DFT results

DFT (LDA) run on Sc2Hf5TiN8 [P4/mmm, no. 123] finished: modulus of rigidity = 190 GPa, Young's modulus of elasticity = 466 GPa
DFT (r2SCAN) run on HfW8Al [P4/m, no. 83] finished: modulus of rigidity = 119 GPa, Young's modulus of elasticity = 310 GPa
DFT (r2SCAN) run on CeBiHf6Si8O32 [I-42m] finished: modulus of rigidity = 99 GPa, Young's modulus of elasticity = 257 GPa
DFT (r2SCAN) run on Mg2Ti5N8 [C2/m] finished: modulus of rigidity = 140 GPa, Young's modulus of elasticity = 344 GPa
DFT (r2SCAN) run on LaY2O4 [Cmcm] finished: modulus of rigidity = 73 GPa, Young's modulus of elasticity = 188 GPa
DFT (r2SCAN) run on DyPaO4 [I41/a, no. 88] finished: modulus of rigidity = 93 GPa, Young's modulus of elasticity = 242 GPa
DFT-PBEsol run on SrZr4N5 [R-3m, no. 166] finished: modulus of rigidity = 143 GPa, Young's modulus of elasticity = 352 GPa
DFT (r2SCAN) run on Ga2AlSe3 [P-3c1, no. 165] finished: modulus of rigidity = 14 GPa, Young's modulus of elasticity = 34 GPa